According to r²SCAN+D3(BJ), TiZrSnS6 (space group Cm, No. 8) ((001) in-plane biaxial strain of +1.6%) has an energy relative to the unstrained cell of 3.116 meV/atom and a mean in-plane stress, positive in tension of 1.372 GPa.
At the DFT (PBEsol) level, Ge3Si5 (space group R3m) (-0.8% uniaxial strain along [0001]) shows an energy relative to the unstrained cell of 0.694 meV/atom and a uniaxial stress, positive in tension of -1.327 GPa.
At the PET-OMat-S (machine-learned potential) level, GaAlBiSb (space group Cc, No. 9) (+3% [001]/[010] shear strain) shows an energy relative to the unstrained cell of 2.254 meV/atom and a shear stress of 0.779 GPa.
According to DFT (r2SCAN), chalcopyrite copper aluminum telluride ((100) in-plane biaxial strain of -1.5%) has an energy relative to the unstrained cell of 2.998 meV/atom and a mean in-plane stress, positive in tension of -1.187 GPa.
At the DFT (LDA) level, MgAgCl3 (space group P-31m) (-1.2% biaxial strain in the (11-20) plane) shows an energy relative to the unstrained cell of 1.056 meV/atom and a mean in-plane stress, positive in tension of -0.683 GPa.
According to PET-OMat-S (machine-learned potential), hexagonal Mn3Ge (+2.4% biaxial (11-20) strain at constant perpendicular cell length) has an energy relative to the unstrained cell of 2.985 meV/atom and a mean in-plane stress, positive in tension of 2.087 GPa.
At the r²SCAN+rVV10 level, Au2Tl2I3Br5 (space group P1) (+1.5% biaxial strain in the (001) plane) shows an energy relative to the unstrained cell of 1.009 meV/atom and a mean in-plane stress, positive in tension of 0.303 GPa.
At the DFT (r2SCAN) level, SrOs2O6 (space group P-31m) (+0.5% biaxial strain in the (0001) plane) shows an energy relative to the unstrained cell of 0.619 meV/atom and a mean in-plane stress, positive in tension of 1.373 GPa.
At the DFT (r2SCAN) level, Rb2BiSbO4 (space group C2) (-1.5% uniaxial strain along [100]) shows an energy relative to the unstrained cell of 0.514 meV/atom and a uniaxial stress, positive in tension of -0.518 GPa.
At the PET-MAD-S 1.6+D3(BJ) (machine-learned potential) level, Y4Se3SCl4 (space group Fmm2, No. 42) (+2.25% [100]/[001] shear strain) shows an energy relative to the unstrained cell of 0.297 meV/atom and a shear stress of 0.155 GPa.
According to GAM, NaGeCl3 (space group R3c, No. 161) (+2.25% biaxial (0001) strain at constant perpendicular cell length) has an energy relative to the unstrained cell of 0.698 meV/atom and a mean in-plane stress, positive in tension of 0.450 GPa.
At the DFT (LDA) level, diantimony trioxide (space group P21/c, No. 14) (-3.6% biaxial (010) strain at constant perpendicular cell length) shows an energy relative to the unstrained cell of 24.79 meV/atom and a mean in-plane stress, positive in tension of -7.564 GPa.
At the vdW-DF3-opt2 level, In4AsPSb2 (space group Cm, No. 8) (+2.4% [010]/[100] shear strain) shows an energy relative to the unstrained cell of 0.983 meV/atom and a shear stress of 0.423 GPa.
At the PET-OMAD-S+D3(BJ) (machine-learned potential) level, barium aluminum tantalate (space group Fm-3m, No. 225) (+0.5% [001] uniaxial strain) shows an energy relative to the unstrained cell of 0.195 meV/atom and a uniaxial stress, positive in tension of 1.002 GPa.
According to GFN1-xTB (tight binding), 2H-SiC (space group P63mc) (+1.2% shear strain between [11-20] and [1-100]) has an energy relative to the unstrained cell of 0.698 meV/atom and a shear stress of 1.651 GPa.
According to DFT (r2SCAN), Li2AgBiBr6 (space group R3, No. 146) ((0001) in-plane biaxial strain of +2%) has an energy relative to the unstrained cell of 2.737 meV/atom and a mean in-plane stress, positive in tension of 0.775 GPa.
According to DFT (r2SCAN), Ga4AsPSb2 (space group I-4, No. 82) (uniaxial ε_[100] = +1.5%, ε_⊥ = 0) has an energy relative to the unstrained cell of 1.826 meV/atom and a uniaxial stress, positive in tension of 1.556 GPa.
At the PET-MAD-S 1.6 (machine-learned potential) level, SrAg6F8 (space group R-3) (+3% uniaxial strain along [1-100], other dimensions held) shows an energy relative to the unstrained cell of 2.826 meV/atom and a uniaxial stress, positive in tension of 1.862 GPa.
According to DFT (LDA), AgCuGa2Te3S (space group Cm, No. 8) ((001) in-plane biaxial strain of +3%) has an energy relative to the unstrained cell of 8.541 meV/atom and a mean in-plane stress, positive in tension of 1.783 GPa.
According to DFT (r2SCAN), wurtzite-derived zinc silicon nitride ((001) in-plane biaxial strain of +0.5%) has an energy relative to the unstrained cell of 0.766 meV/atom and a mean in-plane stress, positive in tension of 2.365 GPa.
According to DFT (r2SCAN), rock-salt CaO (space group Fm-3m) (-3% biaxial strain in the (111) plane) has an energy relative to the unstrained cell of 21.26 meV/atom and a mean in-plane stress, positive in tension of -8.225 GPa.
According to DFT (r2SCAN), zinc-blende CdSe (space group F-43m) (+3% biaxial strain in the (111) plane) has an energy relative to the unstrained cell of 12.82 meV/atom and a mean in-plane stress, positive in tension of 2.453 GPa.
At the DFT (PBEsol) level, NaLuPo2 (space group R-3m) (+2.4% uniaxial strain along [11-20]) shows an energy relative to the unstrained cell of 2.733 meV/atom and a uniaxial stress, positive in tension of 1.131 GPa.
At the r²SCAN+D3(BJ) level, IrIn6 (space group P4/mmm, No. 123) ((001) in-plane biaxial strain of -3%) (remark: doubtful) shows an energy relative to the unstrained cell of 10.85 meV/atom.
At the DFT (r2SCAN) level, rhombohedral germanium monotelluride (+1% [11-20] uniaxial strain) shows an energy relative to the unstrained cell of 0.541 meV/atom and a uniaxial stress, positive in tension of 0.681 GPa.
According to MACE-MPA-0 (machine-learned potential), Mg3Zn4O7 (space group R3m, No. 160) ((0001) in-plane biaxial strain of +1%) has an energy relative to the unstrained cell of 1.828 meV/atom and a mean in-plane stress, positive in tension of 2.345 GPa.
At the DFT (r2SCAN) level, K2ScSbTe3S (space group Pm, No. 6) (-2.4% [001] uniaxial strain) shows an energy relative to the unstrained cell of 2.450 meV/atom and a uniaxial stress, positive in tension of -1.014 GPa.
According to DFT (PBEsol), SrCu2Te2 (space group I4/mmm, No. 139) (+2.4% [100] uniaxial strain) has an energy relative to the unstrained cell of 3.610 meV/atom and a uniaxial stress, positive in tension of 2.093 GPa.
According to DFT (PBEsol), In7N2P4As (space group R3m, No. 160) (-1.5% [11-20] uniaxial strain) has an energy relative to the unstrained cell of 1.392 meV/atom and a uniaxial stress, positive in tension of -1.239 GPa.
According to PET-OMat-S (machine-learned potential), LaLuCo2Si2 (space group Imma) (+2.4% uniaxial strain along [100]) (remark: doubtful: it relaxed to a cell whose proportions differ from the given one's by over 8%) has an energy relative to the unstrained cell of 3.853 meV/atom and a uniaxial stress, positive in tension of 2.445 GPa.
According to MACE-MPA-0+D3(BJ) (machine-learned potential), Bi2Se2IBr (space group Pm, No. 6) (+1.6% [001] uniaxial strain) has an energy relative to the unstrained cell of 0.791 meV/atom and a uniaxial stress, positive in tension of 0.483 GPa.
According to PET-OMAD-S+D3(BJ) (machine-learned potential), TiSi2C3 (space group P3m1, No. 156) ((10-10) in-plane biaxial strain of -0.5%) has an energy relative to the unstrained cell of 0.682 meV/atom and a mean in-plane stress, positive in tension of -2.134 GPa.